Calculations on TlVO₂(TeO₃) (Pna2₁, No. 33) (wavelength: 1064) with at 1064 nm, r2SCAN carried to HSE06's gap by Miller's rule yield a phase-matched effective d at 1064 nm in the best direction of 0.00 pm/V, a phase-matched d²/n³ at 1064 nm of 0.00 pm²/V², a powder's d at 1064 nm of 3.21 pm/V and a largest d for like polarisations at 1064 nm of 5.37 pm/V.

Calculations on YRu3Si2 (P6/mmm) with DFT-r2SCAN yield a calculated band gap of 0.00 eV.

Calculations on BaB₂Se₄ (I422, No. 97) with DFT-r2SCAN yield a density of 4.53 g/cm³, an energy above competing phases of 16 meV/atom and a cohesive energy of 4.36 eV/atom.

Calculations on TlGe₂IBr₄ (I4/mcm, No. 140) with r2SCAN, averaged at 300 K yield a mean hole mass of 2.46 mₑ.

Calculations on TlZrTe₃ (Pmmn, No. 59) with r2SCAN+rVV10 yield a formation energy of -0.69 eV/atom.

Calculations on YNbC₂ (P6̄m2, No. 187) with DFT-r2SCAN yield a magnetic moment of 0.00 μB/atom.

Calculations on In3AsTe2Br2 (P3m1) with DFT-HSE06 yield a calculated band gap of 1.28 eV.

Calculations on FeGa₃As₄ (P4̄m2, No. 115) with DFT-HSE06 yield a calculated least direct gap of 1.50 eV.

With DFT-PBE, we obtain for LuTeCl (P2₁/m, No. 11) a magnetic moment of 0.00 μB/atom.

With Boltzmann equation in PET-OMat, on a structure that the potential relaxed and DFT didn't, we obtain for KSmCu₂As₂ (P3̄m1, No. 164) (temperature: 300) a share of the lattice thermal conductivity that is tunnelling between modes at 300 K by the Boltzmann equation in a learned potential of 2 %, a share of the heat-carrying phonons' scattering that is by four-phonon collisions at 300 K by the Boltzmann equation in a learned potential of 10 % and a free path beyond which half of the heat is carried at 300 K by the Boltzmann equation in a learned potential of 20.1 nm.

Calculations on Nd₂TiO₂N₂ (Cmce, No. 64) (non-spin-polarized) with DFT-r2SCAN yield a formation energy of -2.56 eV/atom.

Calculations on Ba4PtHg3 (Im-3m) with r2SCAN+rVV10, for the best-conducting or the mean polarisation yield an energy of the lowest plasmon for the best-conducting or the mean polarisation of 6.88 eV.

Calculations on double perovskite barium yttrium niobate (temperature: 600, bands: hse06, doping: 21) with Boltzmann transport at a constant relaxation time (r2SCAN's bands fitted to HSE06's, with spin-orbit coupling) yield a Seebeck coefficient with 10²¹ electrons per cm³ at 600 K from the bands alone of -143 μV/K, a conductivity mass with 10²¹ electrons per cm³ at 600 K of 0.80 mₑ, a complexity factor with 10²¹ electrons per cm³ at 600 K of 6.7, a peak power factor with electrons at 600 K for 10 fs of 73.0 μW/(cm K²), a peak power factor with electrons at 600 K for 10 fs along the best axis of 73.0 μW/(cm K²) and a ratio of the best axis's peak power factor with electrons at 600 K to the worst axis's at that doping of 1.0.

With PET-OMAD, we obtain for Hf₂O (P3̄m1, No. 164) a rise of pressure for each kelvin at fixed volume and 300 K by a learned potential of 4.84 MPa/K.

Calculations on ZrICl (C2/m, No. 12) with r2SCAN+rVV10 (remark: or more) yield an electron mass in the heaviest direction of 50 mₑ.

Calculations on RbIn₄ (I4/mmm, No. 139) with DFT-r2SCAN yield a width of the hyperbolic range of photon energy of 0.00 eV, a chroma C* of 8, a lightness L* of 82, a redness a* of -4, a yellowness b* of 7 and a least plasma energy over polarisations of 2.82 eV.